Q: What does DFT-r2SCAN give for C in place of Ge or Si at the interface of Ti5Si3(0001) on Si0.5Ge0.5(111) (1.88×10¹⁴ per cm²) (remark: another sort of site lies lower; the contact is strongly strained; a lone dopant may differ; an idealized interface; this method failed its lab check)?
A: The energy change on moving the impurity from the main interface site to the Ge site in the bulk of Si0.5Ge0.5 is 3.05 eV, the energy change on moving the impurity from the main interface site to the Si site in the bulk of Si0.5Ge0.5 is 2.94 eV, the substitutional impurity energy on the silicon site in the sixth atomic plane of Si0.5Ge0.5, referenced to the principal interface site is 2.85 eV, the E(Si site, Si0.5Ge0.5 atomic layer 3) − E(main interface site) is 2.67 eV, the relative energy when substituting for Ge in the first Si0.5Ge0.5 atomic layer (main interface site = 0) is 1.97 eV and the energy for Si-site substitution in the second Ti5Si3 atomic layer with respect to the main interfacial site is 0.00 eV.

Q: What does DFT-r2SCAN give for Al- or In-site Fe at the In0.5Al0.5As-on-InP(001) interface (1.43 x 10^14 cm^-2)?
A: The energy change on moving the impurity from the main interface site to the In site in the bulk of InP is 0.03 eV, the energy at the In site in the seventh atomic layer of InP relative to the main interface site is 0.03 eV, the E(In site, InP atomic layer 3) − E(main interface site) is 0.00 eV, the relative energy when substituting for In in the first InP atomic layer (main interface site = 0) is 0.04 eV, the energy for Al-site substitution in the second In0.5Al0.5As atomic layer with respect to the main interfacial site is 0.12 eV and the energy change on moving the impurity from the main interface site to the In site in the bulk of In0.5Al0.5As is 0.17 eV.

Task: estimate the DFT-HSE06 result for substitutional As on the Si site at the type-B NiSi2/Si(111) interface (1.95 x 10^14 cm^-2) (remark: an idealized interface; the same calculation in r2SCAN failed its lab check).
Answer: energy with respect to the main interfacial site when replacing Si in the silicon interior 0.58 eV, relative energy (Si site in the 3rd Si atomic layer vs. main interface site) 0.28 eV, energy difference ΔE (substitutional site in the 2nd Si atomic plane minus main interfacial site) 0.10 eV, energy with respect to the main interfacial site when replacing Si in the first atomic layer of silicon 0.00 eV and energy change on moving the impurity from the main interface site to the Si site in the bulk of NiSi2 0.89 eV

Q: What does DFT-HSE06 give for C in place of Si at the interface of IrSi(001) on Si(111) (1.3×10¹⁴ per cm²) (remark: another sort of site lies lower; the contact is strongly strained; an idealized interface; the same calculation in r2SCAN failed its lab check)?
A: The energy with respect to the main interfacial site when replacing Si in the silicon interior is 0.68 eV, the relative energy (Si site in the 3rd Si atomic layer vs. main interface site) is 0.43 eV, the energy with respect to the main interfacial site when replacing Si in the first atomic layer of silicon is 0.00 eV and the energy change on moving the impurity from the main interface site to the Si site in the bulk of IrSi is 3.44 eV.

Q: What does DFT-r2SCAN give for Zn_Ge or Zn_Si at the Si0.5Ge0.5/Ge(001) heterointerface (1.55 x 10^14 cm^-2) (remark: the alloy is an ordered stand-in)?
A: The energy change on moving the impurity from the main interface site to the Ge site in the bulk of Si0.5Ge0.5 is 0.41 eV and the energy change on moving the impurity from the main interface site to the Si site in the bulk of Si0.5Ge0.5 is 0.35 eV.

Task: estimate the DFT-HSE06 result for Ge substituting for Si at the Si(111)/SiO2 interface (abrupt model) (1.95 x 10^14 cm^-2) (remark: energies inside the oxide are probably several eV too high; an idealized interface; this method failed its lab check).
Answer: energy with respect to the main interfacial site when replacing Si in the silicon interior 0.08 eV, energy difference ΔE (substitutional site in the 2nd Si atomic plane minus main interfacial site) 0.00 eV and energy change on moving the impurity from the main interface site to the Si site in the bulk of SiO2 3.86 eV

Task: estimate the DFT-HSE06 result for CoSi2(001)/Si(001) contact with a half-monolayer Co interface layer and Zr dopant on the interfacial Co site (1.69 x 10^14 cm^-2) (remark: another sort of site lies lower; the contact is strongly strained; a lone dopant may differ; an idealized interface; the same calculation in r2SCAN failed its lab check).
Answer: relative total energy with the impurity replacing an interfacial Co atom, main interface site as zero 0.00 eV, energy change on moving from the main interface site to an interstitial site in the interface -0.68 eV and energy change on moving the impurity from the main interface site to the Co site in the bulk of CoSi2 2.05 eV

Q: What does DFT-HSE06 give for substitutional In on the Si site at the TiSi(010)/Si(110) interface (1.59 x 10^14 cm^-2) (remark: the contact is strongly strained; an idealized interface; the same calculation in r2SCAN failed its lab check)?
A: The energy with respect to the main interfacial site when replacing Si in the silicon interior is 1.77 eV, the relative energy (Si site in the 3rd Si atomic layer vs. main interface site) is 1.29 eV, the energy with respect to the main interfacial site when replacing Si in the first atomic layer of silicon is 0.00 eV and the energy change on moving the impurity from the main interface site to the Si site in the bulk of TiSi is 2.67 eV.